DFT results

Compound; Symmetry; System; Theory; Surface energy [J/m²]
hexagonal CaTa2N3; No. 193; (10-10) facet; r²SCAN; 1.7